| Crystal | Symmetry | System | Method | Remark | Result | observed |
|---|---|---|---|---|---|---|
| Zr3As4 | #220 | - | r²SCAN | without LO-TO splitting | ω_max(Γ) 221 1/cm | - |
| Ge3S5Te | P31m | - | r2SCAN+rVV10 | without LO-TO splitting | ω_max(Γ) 371 1/cm | - |
| LiLaSTe | #166 | - | PBEsol | - | enthalpy of formation -1.7 eV atom⁻¹ | - |
| MgO | #225 | +0.8% uniaxial strain along [110] | r²SCAN | - | calculated lowest direct band-gap energy E_dir 5.593 eV | unstrained MgO (rock-salt, Fm-3m): band gap = 8.0 eV (approximate value) |
| Pt3S2Se4 | #156 | - | r2SCAN+rVV10 | - | V/N 20 Å³/atom | - |
| Th4N4Cl3F | Cm | - | r²SCAN | - | average electronic part of the relative permittivity 4.261; directionally averaged long-wavelength refractive index 2.064 | - |
| GaAsO4 | #141 | - | r²SCAN | - | conduction-band effective mass 0.24 m0 | - |
| YLuCuO2 | I4mm | - | PBEsol | - | V/N 17 Å³/atom | - |
| Ga3Rh6ZrHf2 | #71 | - | r²SCAN | - | average distance between Zr and its 12 nearest neighbours 2.819 Å | - |
| TaO2 | #136 | on the lattice of VO2 | SCAN+rVV10 | - | near-Fermi-level density of states (DOS, window half-width ≈ 0.2 eV) 0.409 states/eV per atom | - |
| Ba2CdTeO6 | Fm-3m | - | MACE-MPA-0 (machine-learned potential) | - | enthalpy of formation -2.1 eV atom⁻¹ | - |
| KSe | #194 | on the lattice of KTe | optPBE-vdW | - | lowest ω_opt(Γ) (< 0 if imaginary) 24.25 1/cm | - |